Computed values

GGA-PBEsol predicts that the (10-10) facet of V2HfB6 (space group P6/mmm, #191) (slab thickness = 18.2 Å) has a density of states within about 0.2 eV of the Fermi level of 0.387 states/eV per atom.
r²SCAN+SOC gives the neutral tantalum vacancy (14-fold site) in IrTa7 (space group Pm-3, #200) (32-site supercell) a density of states within about 0.4 eV of the Fermi level of 0.826 states/eV per atom.
r²SCAN gives the (110) facet of VO2 (space group Cmcm, #63) (slab thickness = 4.7 Å) a net magnetic moment of 0.3 μB/atom.
GGA-PBEsol predicts that a germanium-on-gallium substitution in Ga2In3As3Sb2 (space group F222, #22) (sublattice concentration 1/6) has a substitution energy of 0.9 eV.
r²SCAN predicts that the (010) facet of CdMg2Te3 (space group Cc, #9) (slab thickness = 6.8 Å) has an ionization energy of 5.9 eV.
GGA-PBEsol gives a neutral hafnium-on-platinum antisite defect (site 2 of 4) in Sn2Pt9Hf (space group P4/mmm, #123) (24-site supercell) a density of states within about 0.4 eV of the Fermi level of 0.384 states/eV per atom.
r²SCAN+D3(BJ)+SOC predicts that the (010) facet of SnCsFBr2 (space group P21/m, #11) (slab thickness = 8.7 Å) (remark: doubtful: it includes the strain energy of another functional's geometry) has a surface energy of 0.2 J/m2.
LDA gives Sn4CdHg3Se8 (space group R3m) (remark: doubtful) a hole mass (harmonic mean over directions) of 0.664 m_e.
HSE06 gives the (010) facet of NiMoB2 (space group P21/m, #11) (slab thickness = 7.6 Å) a work function of 4.9 eV.
HSE06 gives a neutral potassium-on-indium antisite defect in InNaK2As2 (space group C2/c, #15) (24-site supercell) (remark: doubtful) a net spin moment of the cell of 2 μB.
PET-OMAD-S (machine-learned potential) gives SnInYBr6 (space group P312, #149) a formation energy of -1.4 eV/atom.
SOGGA11 predicts that a nickel-on-gold substitution in purple plague (Al2Au) (sublattice concentration 1/8) has a substitution energy of 0.4 eV.